{"compound": "BiAuO3", "space_group": "Pnma", "method": "r²SCAN+rVV10", "average on-site force constant of Bi [N/m]": 165, "average on-site force constant of Au [N/m]": 466, "average on-site force constant of O [N/m]": 185}
{"compound": "zinc-blende CdS", "space_group": "F-43m", "method": "r²SCAN", "average on-site force constant of Cd [N/m]": 94, "average on-site force constant of S [N/m]": 124}
{"compound": "zinc aluminum sulfide Zn5Al2S8", "space_group": "I-4m2, #119", "method": "r²SCAN", "average on-site force constant of Zn [N/m]": 112, "average on-site force constant of Al [N/m]": 201, "average on-site force constant of S [N/m]": 157}
{"compound": "MgB9N", "space_group": "R-3m, #166", "method": "r²SCAN", "average on-site force constant of Mg [N/m]": 76, "average on-site force constant of B [N/m]": 391, "average on-site force constant of N [N/m]": 498}